Simulation summary

MACE-MPA-0 (machine-learned potential) predicts that trigonal Au3CuSn4 (space group #164) has an elastic stiffness c44 of 19.60 GPa.
rigid-ion Morse (force field) predicts that rhombohedral MgZnSiGeO6 (space group #146) has an elastic stiffness c44 of 59.38 GPa, a highest Gamma-point phonon wavenumber of the calculated cell of 893.8 cm⁻¹, an excess enthalpy over a mechanical mixture of R3 MgZnSi2O6 and R3 MgZnGe2O6 of 6.721 meV/atom, a Voigt-Reuss-Hill Poisson ratio ν_VRH of 0.305, a longitudinal wave velocity of the polycrystalline aggregate of 7.840 km/s and a polycrystalline transverse sound velocity of 4.153 km/s.
PET-OMat-S (machine-learned potential) predicts that rhombohedral TiW4 (space group #166) has an elastic stiffness c44 of 92.81 GPa.
MACE-MPA-0 (machine-learned potential) gives tetragonal Co3Pt2Cu3 (space group #115) an elastic stiffness c44 of 100.3 GPa.
PET-MAD-S 1.6 (machine-learned potential) gives WMo3N4 (space group P-6m2) an elastic stiffness c44 of 174.7 GPa.
SevenNet-0 (machine-learned potential) gives rhombohedral Hf2PtNiGe2 (space group #160) an elastic stiffness c44 of 29.50 GPa, a Voigt-Reuss-Hill Poisson ratio ν_VRH of 0.399, a longitudinal wave velocity of the polycrystalline aggregate of 3.956 km/s, a polycrystalline transverse sound velocity of 1.623 km/s and a Debye temperature derived from elastic moduli of 208.1 K.
PBE+D3(BJ) predicts that trigonal ZrSe2 (space group #164) (remark: doubtful) has an elastic stiffness c44 of 14.61 GPa and a Voigt-Reuss-Hill Poisson ratio ν_VRH of 0.166.
PET-MAD-S 1.6 (machine-learned potential) predicts that CdZrSb2 (space group P3m1) has an elastic stiffness c44 of 14.66 GPa and a Voigt-Reuss-Hill Poisson ratio ν_VRH of 0.349.